In experiments on unstrained InS (β, orthorhombic), the smallest direct gap is 2.58 eV. Within r2SCAN+D3(BJ), rhombohedral InS (R3m, #160) ((0001) plane strained biaxially by -2.4%) is found to have a computed smallest direct gap of 1.714 eV.
CaFe2Si2 (I4/mmm) (+2% uniaxial strain along [100], other dimensions held) was studied in PBEsol+SOC, where its magnetic moment equals 0.6 μB/atom.
orthorhombic CoGe2 (Cmce, #64) was studied in DFT-HSE06, where its volume equals 14 Å³/atom.
SiTe2 (I-42d) (-0.8% uniaxial strain along [001]) was studied in DFT-PBEsol (remark: without LO-TO splitting), where its highest zone-center phonon equals 375 cm-1.
Within DFT-HSE06, trigonal ScPbIO6 (P312, #149) is found to have a formation energy of -1.5 eV/atom.
triclinic AgGaP2Se5S (P1, #1) was studied in BEEF-vdW, where its volume equals 26 Å³/atom.
trigonal Cs3F2I (P-3m1, #164) was studied in WC, where its formation energy equals -2.3 eV/atom.
orthorhombic MnFe2 (Cmcm, #63) was studied in DFT-r2SCAN, where its longest distance from Mn to its first shell of neighbours equals 2.458 Å.
Within DFT-PBEsol, trigonal Pd2In3 (P-3m1, #164) is found to have a lowest optical phonon at the zone centre (negative if imaginary) of 91.05 cm⁻¹.
AgInSeS (Pm) was studied in MS0, where its density of states within about 0.4 eV of the Fermi level equals 0.071 states/eV per atom and its energy of mixing from AgInS2 and AgInSe2 in the Pmn21 structure equals 4.109 meV/atom.
Sn2CGe (P-4m2) was studied in DFT-HSE06, where its computed band gap equals 0.0 eV.
tetragonal Na2BaSiTe4 (I-42m, #121) was studied in DFT-PBEsol (remark: without LO-TO splitting), where its highest zone-center phonon equals 344 cm-1.
Within DFT (LDA), RbOsF6 (R-3m) is found to have a volume of 15 Å³/atom.
Within DFT-r2SCAN, cubic HfRhP (F-43m, #216) (remark: doubtful) is found to have a static dielectric constant of 20.
Within GAM, orthorhombic Li3TaSe2Te2 (Cmm2, #35) (remark: without LO-TO splitting) is found to have a highest zone-center phonon of 330 cm-1.
monoclinic YClBr2 (C2/m, #12) was studied in r2SCAN+D3(BJ), where its computed smallest direct gap equals 4.343 eV.
Within r2SCAN+SOC, hexagonal Pt2B (P63/mmc, #194) (+2.25% biaxial (0001) strain at constant perpendicular cell length) is found to have a density of states within about 0.2 eV of the Fermi level of 0.535 states/eV per atom, an energy relative to the unstrained cell of 18.62 meV/atom and a mean in-plane stress, positive in tension of 9.794 GPa.
RbCsNa2SeS (Imm2) was studied in rev-vdW-DF2, where its computed smallest direct gap equals 2.186 eV.
Within DFT (LDA), monoclinic NaZn2AlSe3S (Cm, #8) is found to have a volume of 23 Å³/atom.
LaRuCuB2 (I-4m2) was studied in mBEEF, where its density of states within about 0.2 eV of the Fermi level equals 0.400 states/eV per atom.
Within PET-OMAD-S (machine-learned potential), tetragonal MgZnTe2 (I-42d, #122) (+1% biaxial (110) strain at constant perpendicular cell length) is found to have a lowest optical phonon at the zone centre (negative if imaginary) of 52.44 cm⁻¹.
Within rev-vdW-DF2, In2Ga2AsSb3 (Pmm2) is found to have a lowest optical phonon at the zone centre (negative if imaginary) of -32.65 cm⁻¹.
Measurements on unstrained GeO2 (rutile, P42/mnm) find a band gap of 4.68 eV. tetragonal GeO2 (+2.4% uniaxial strain parallel to [110]) was studied in GLLB-SC, where its computed band gap equals 3.4 eV.
Within SCAN, tetragonal FePtNi (I4mm, #107) ((110) plane strained biaxially by +1.6%) is found to have a magnetic moment of 1.4 μB/atom.
monoclinic Ba4As2ClBr (P2/m, #10) was studied in r2SCAN+rVV10+SOC, where its computed band gap equals 1.3 eV.
Within DFT-PBEsol, tetragonal Mn2InGe (I4mm, #107) is found to have a density of states within about 0.2 eV of the Fermi level of 0.655 states/eV per atom, a mean Fermi velocity of 1.745 10⁵ m/s, a spin polarisation near the Fermi level of 10.50 %, a shear modulus (Hill average) of 81.70 GPa, a Young's modulus (Hill average) of 206.6 GPa and an elastic constant C11 of 261.1 GPa.
rhombohedral BiSbIn2O6 (R3, #146) was studied in r2SCAN50, where its computed band gap equals 7.5 eV.
Within DFT-PBEsol, Ag2MgI4 (P-42m) is found to have a volume of 36 Å³/atom.
cubic Be2Zn (Fd-3m, #227) was studied in SCAN, where its volume equals 10 Å³/atom.
cubic LiScAuTl (F-43m, #216) was studied in mBJ (remark: doubtful: the gap is so narrow that the bands may be inverted), where its hole mass (harmonic mean over directions) equals 0.389 m_e.
monoclinic MoAs2 (C2/m, #12) ((001) plane strained biaxially by +0.8%) was studied in HISS, where its density of states within about 0.2 eV of the Fermi level equals 0.161 states/eV per atom, its energy relative to the unstrained cell equals 2.255 meV/atom and its mean in-plane stress, positive in tension equals 2.774 GPa.
Within HSE06+BSE, monoclinic HfZrO4 (C2/m, #12) (in the HfTiO4 lattice) is found to have a binding energy of the lowest direct exciton of 0.558 eV and a refractive index at 589 nm with excitons of 2.085.